1. Ca₂PdZn₂P₃ in P6₃/mmc: r2SCAN interband ε2 (3 eV) 13, interband ε2 (5 eV) 9.7
2. Y₄Rh₇Sn₆ in Im3̄m: r2SCAN interband ε2 (0.5 eV) 50, interband ε2 (0.75 eV) 30, interband ε2 (1 eV) 18, interband ε2 (1.25 eV) 20, interband ε2 (1.5 eV) 30, interband ε2 (2 eV) 24
3. Y₆Ru₅Ga in Immm: r2SCAN interband ε2 (3 eV) 12, interband ε2 (5 eV) 9.6
4. Ca₂IrAl in R3m: r2SCAN+rVV10 interband ε2 (3 eV) 6.8, interband ε2 (5 eV) 3.1